DFT results

Within SCAN+rVV10, the (100) surface of Pb2CdS3 (Imm2) (4.2 Å film) is found to have an electron affinity of 3.34 eV.

The (100) surface of UAsS (P4/nmm) (7.6 Å film) was studied in GGA-PBEsol, where its magnetic moment equals 0.65 μB per atom.